Calculated properties

Ge6SSe3Te2 [Pm] was studied in PET-OMAD-S (machine-learned potential), where its lowest q = 0 optical phonon frequency ν_opt (minus sign if imaginary) equals 50.55 1/cm.